Computed values

Crystal  Symmetry  System  Functional  m$_{e}$* [m_e]
H2HfWO6  R-3  -  PBE  0.65
BrMgNZn  R3m  1 GPa  PBE+D3(BJ)  0.16
AlBN$_{2}$  P$\bar{3}$m1  4.5 GPa  PBEsol+D3  0.56
NbO$_{4}$Y  P2$_{1}$  -  PBE  1.98